DFT results

Q: What does harmonic transition-state theory on optB88-vdW//rev-vdW-DF2 give for the reaction Ni(EtCp)2* → Ni(cyclo[C(CHCH3)CHCHCHCH])(EtCp)* + H* on Al-terminated NiAl(100) (remark: the same calculation in rev-vdW-DF2 missed its lab check on barriers)?
A: The log10 k_fwd (s⁻¹) at 200 °C is 6.1, the log10 k_fwd (s⁻¹) at 300 °C is 7.4, the log10 k_fwd (s⁻¹) at 400 °C is 8.4 and the log10 of the reactive uptake coefficient per gas-surface collision at T = 300 °C is 0.0.

Task: estimate the HSE06 at r²SCAN's lattice result for an Y dopant on an Al site paired with the O self-interstitial in corundum (Al₂O₃) (charge 0, C1 symmetry, local vibrational mode: the highest of 2, mainly a stretch of O-O) (remark: its lab check passed, but had no case like this).
Answer: harm. freq. 1193 cm⁻¹

Q: What does RPBE//rev-vdW-DF2 give for HCHO adsorbed on Al-terminated D023-ZrAl₃(110) (remark: the same calculation in rev-vdW-DF2 missed its lab check)?
A: The adsorption energy E_ads (negative = bound) is -1.34 eV and the formation energy relative to CH₄(g), H₂O(g) and H₂(g) is 1.03 eV.

Task: estimate the HSE result for a N dopant on an O site paired with a Sn dopant on a Ga site in beta-Ga₂O₃ (space group C2/m) (global-minimum configuration found for each charge state) (remark: the supercell may bias an open shell's anisotropy; its two charges lie on unlike sites or axes; not checked against measurements).
Answer: ε(+1/0) − E_VBM at ΔV/V = -1.5% (hydrostatic) 1.729 eV, ε(+1/0) − E_VBM at ΔV/V = +1.5% (hydrostatic) 1.710 eV, (+1/0) charge transition level above the VBM at -2% biaxial strain in the (001) plane 1.701 eV, (+1/0) charge transition level above the VBM at +2% biaxial strain in the (001) plane 1.670 eV, Fermi level above EV at which the stable charge state changes between +1 and 0, at -1% strain under uniaxial stress along [100] 1.723 eV and Fermi level above EV at which the stable charge state changes between +1 and 0, at +1% strain under uniaxial stress along [100] 1.714 eV

Q: What does DD-RSH-CAM give for interstitial Ni in WO3 (space group P21/c) (remark: a lower state may be missing; a charge may not be stable; this method missed its lab check on levels)?
A: The ZPL position for electron capture by a center of charge +3 is 2.82 eV and the relaxation energy for electron capture in charge state +3 is 2.02 eV.

Task: estimate the HSE result for interstitial S in MgO (space group Fm-3m) (in the lowest form on its migration path) (remark: a rival form or path lies close; not checked against measurements).
Answer: relaxation volume at charge +2, Fermi level at the top of the valence band 30.0 Å³ and relaxation volume ΔV_rel of the +2 charge state, Fermi energy at the conduction band edge 50.7 Å³

Q: What does HSE06-D3(BJ)//r²SCAN+rVV10 give for the reaction PH2* + H* → PH* + H2(g) (elimination from an adsorbed fragment; the group's H leaves with the other site's H) at a threefold atom at the trench's edge and the dimer atom that it bears (Ga-PH2 and As-H) on otherwise adsorbate-free β2(2×4) GaAs(001) (2.55 nm² surface cell) (remark: not checked against measurements)?
A: The ΔEr at the best site identified, products at infinite separation is 0.97 eV.

Task: estimate the PBEsol at r²SCAN's lattice result for C on B's site next to O on N's site in BN (space group F-43m) (charge +1, C3v symmetry).
Answer: mean C–N distance (defect C to 3 N neighbours) 1.446 Å and mean O–B distance (defect O to 3 B neighbours) 1.537 Å